## amorphous 4:1:1 indium-gallium-zinc oxide, O atom (bonded to 3 In and 2 Zn; 3.43 Å from the defect) at interstitial H (charge +1; as a hydroxyl; nearest metals Zn at 2.5 Å, In at 2.6 Å, In at 2.6 Å, In at 3.3 Å and Zn at 3.4 Å)
HSE06 on r²SCAN geometries results
remark: such values missed their lab check; a learned potential made the glass
quadrupole coupling C_Q of ¹⁷O: -1.91 MHz

## 4H-CSi, Cl_C-B_Si associate, 4H polytype, charge +1, spin 1/2, on the hexagonal site of C and the quasi-cubic site of Si, about C1 symmetry, nucleus: Cl with 3 Si at 2.20 to 2.48 Å and 1 B at 2.36 Å, part of the defect, 2.48 Å from the atom with the most spin
r²SCAN on HSE06 geometries results
net spin on the atom (in its Voronoi cell): 0.019 electrons

## beta-Ga₂O₃, Ge_Ga-Be_Ga associate, charge +1, spin 1/2, on the Ga site with 4 O at a mean 1.84 Å and the Ga site with 4 O at a mean 1.84 Å, about C1 symmetry, nucleus: Ga with 6 O at 1.91 to 2.12 Å, 2.12 Å from the atom with the most spin
DD-PBE0 on HSE06 geometries results
remark: the isotropic part lacks core polarization
isotropic ⁶⁹Ga hyperfine coupling a: -42.9 MHz
axial ⁶⁹Ga hyperfine coupling b (A∥ = a + 2b): -0.72 MHz

## hydroxylated monoclinic ZrO2(-111), with 4.5 bridging OH per nm², C atom (bonded to 3 H and C; C-C 1.53 Å; one of 2 alike) of intact adsorbed GaEt3, coverage 0.75 per nm²
r²SCAN+rVV10 results
remark: a bond of the surface opens
bond length C-H: 1.09 Å
height above the adsorbate-free surface's top heavy atom: 2.4 Å

## *N₂H₄ + *CH₃O → *CH₃OH + *NH₂NH on the mixed Hf/N-terminated HfN(100) surface
r²SCAN+rVV10//rev-vdW-DF2 results
remark: the same calculation in rev-vdW-DF2 missed its lab check; a lower minimum lies just before the saddle
activation barrier from the separately adsorbed reactants: 0.70 eV

## amorphous InGaO_x (In/Ga = 3/1), O atom (neighbours In at 2.11 Å (which has 6 O), In at 2.11 Å (6 O), In at 2.18 Å (6 O), In at 2.50 Å (5 O); 2.36 Å from the defect) at interstitial H (charge -1; as H on metal; nearest metals In at 1.8 Å, In at 2.3 Å, Ga at 2.4 Å, Ga at 2.6 Å and Ga at 2.9 Å)
HSE06 on r²SCAN geometries results
remark: such values missed their lab check; a learned potential made the glass; it may ionize in a larger cell; usually not the lowest form at this charge
quadrupole coupling C_Q of ¹⁷O: 3.81 MHz
field-gradient asymmetry η: 0.86

## w-AlN, Au_Al defect, charge +1, spin 3/2, about C3v symmetry, nucleus: Al with 4 N at 1.87 to 1.89 Å, 3.17 Å from the atom with the most spin, mean of 6 alike
DD-PBE0 on HSE06 geometries results
remark: the sign means little, as η is near 1
quadrupole coupling eQVzz/h of ²⁷Al: -3.05 MHz

## Al₇GaN₈ [Cm, no. 8], Ce_Al defect, ordered alloy, Wyckoff position 4b, coordinated by 4 N at an average distance of 1.89 Å
r²SCAN with HSE06 band edges results
remark: such peaks were too low in GaN; not checked against measurements
emission peak if radiative (hole capture at charge 0): 2.42 eV